Simulation summary

scalar-relativistic r2SCAN gives a free pair of neutral iron and barium atoms (lowest electronic state found, positive if the Ba end is positive) a dipole moment at a separation of 1.3 Å of 0.37 D, a dipole moment at a separation of 1.4 Å of 0.55 D, a dipole moment at a separation of 1.5 Å of 0.79 D, a dipole moment at a separation of 1.6 Å of 1.14 D, a dipole moment at a separation of 1.8 Å of 5.54 D and a dipole moment at a separation of 2 Å of 6.01 D.

ωB97X-D3(BJ) predicts that gaseous SiCl3OH has a permanent electric dipole moment (μ) of 1.66 D.

scalar-relativistic r2SCAN predicts that a free pair of neutral bromine and iodine atoms (lowest electronic state found, positive if the I end is positive) has a dipole moment at a separation of 1.3 Å of -1.57 D, a dipole moment at a separation of 1.4 Å of -1.44 D, a dipole moment at a separation of 1.5 Å of -1.26 D, a dipole moment at a separation of 1.6 Å of -1.05 D, a dipole moment at a separation of 1.8 Å of -0.60 D and a dipole moment at a separation of 2 Å of -0.18 D.

scalar-relativistic r2SCAN gives a free pair of neutral manganese and iron atoms (lowest electronic state found, positive if the Fe end is positive) a dipole moment at a separation of 0.5 Å of -0.54 D, a dipole moment at a separation of 0.6 Å of -0.21 D, a dipole moment at a separation of 0.7 Å of -0.74 D, a dipole moment at a separation of 0.8 Å of -0.56 D, a dipole moment at a separation of 0.9 Å of -0.73 D and a dipole moment at a separation of 1 Å of -0.69 D.

PBE0-D3(BJ) gives gaseous GaF3(OH2) a magnitude of the dipole moment of 4.87 D, a HOMO level of -10.85 eV, a theoretical HOMO-LUMO energy gap of 9.27 eV, a zero-point vibrational correction of 83.5 kJ/mol, a S° at T = 298 K of 358 J/(mol K) and a harmonic frequency of the strongest IR band of 538 1/cm.

ωB97X-D3(BJ) predicts that gaseous RuH(NH2)(cod)(CO)2 (cod: 1,5-cyclooctadiene) has a permanent electric dipole moment (μ) of 3.72 D.

ωB97M-V without VV10//ωB97X-D3(BJ) predicts that gaseous GeCl2(NH2) (name: amidodichlorogermanium) has a magnitude of the dipole moment of 3.19 D.

scalar-relativistic r2SCAN predicts that a free pair of neutral nickel and krypton atoms (lowest electronic state found, positive if the Kr end is positive) has a dipole moment at a separation of 0.6 Å of 0.37 D, a dipole moment at a separation of 0.7 Å of 1.25 D, a dipole moment at a separation of 0.8 Å of 2.07 D, a dipole moment at a separation of 0.9 Å of 0.57 D, a dipole moment at a separation of 1 Å of -0.61 D and a dipole moment at a separation of 1.1 Å of -1.25 D.

ωB97M-V without VV10//ωB97X-D3(BJ) gives gaseous TiCp(OMe)3 (name: (cyclopentadienyl)trimethoxotitanium) a magnitude of the dipole moment of 2.16 D.

ωB97M-V without VV10//ωB97X-D3(BJ) gives gaseous SnH2(NH2) (name: amidodihydridotin) a magnitude of the dipole moment of 1.31 D.

ωB97X-D3(BJ) predicts that gaseous RuH(C6H6)(CH3O) has a permanent electric dipole moment (μ) of 4.56 D.

scalar-relativistic r2SCAN gives a free pair of neutral helium and rhenium atoms (lowest electronic state found, positive if the Re end is positive) a dipole moment at a separation of 1.4 Å of -0.59 D, a dipole moment at a separation of 1.5 Å of -2.49 D, a dipole moment at a separation of 1.6 Å of -2.36 D, a dipole moment at a separation of 1.8 Å of -2.03 D, a dipole moment at a separation of 2 Å of -1.67 D and a dipole moment at a separation of 2.2 Å of -1.34 D.

PBE0-D3(BJ) gives gaseous As(iBu)Cl2 a magnitude of the dipole moment of 3.07 D, a HOMO level of -7.54 eV, a theoretical HOMO-LUMO energy gap of 6.19 eV, a zero-point vibrational correction of 327.8 kJ/mol, a S° at T = 298 K of 423 J/(mol K) and a harmonic frequency of the strongest IR band of 3124 1/cm.

scalar-relativistic r2SCAN predicts that a free pair of neutral arsenic and gold atoms (lowest electronic state found, positive if the Au end is positive) has a dipole moment at a separation of 0.35 Å of -2.37 D, a dipole moment at a separation of 0.4 Å of -2.95 D, a dipole moment at a separation of 0.45 Å of -3.54 D, a dipole moment at a separation of 0.5 Å of -4.15 D, a dipole moment at a separation of 0.6 Å of -2.95 D and a dipole moment at a separation of 0.7 Å of -2.40 D.

PBE0-D3(BJ) predicts that gaseous Te(NEt2)2 has a magnitude of the dipole moment of 1.24 D, a HOMO level of -5.82 eV, a theoretical HOMO-LUMO energy gap of 5.32 eV, a zero-point vibrational correction of 728.3 kJ/mol, a S° at T = 298 K of 523 J/(mol K) and a harmonic frequency of the strongest IR band of 3128 1/cm.

scalar-relativistic r2SCAN gives a free pair of neutral potassium and cadmium atoms (lowest electronic state found, positive if the Cd end is positive) a dipole moment at a separation of 0.6 Å of -3.80 D, a dipole moment at a separation of 0.7 Å of -1.65 D, a dipole moment at a separation of 0.8 Å of -1.68 D, a dipole moment at a separation of 0.9 Å of -2.41 D, a dipole moment at a separation of 1 Å of -3.37 D and a dipole moment at a separation of 1.1 Å of -4.33 D.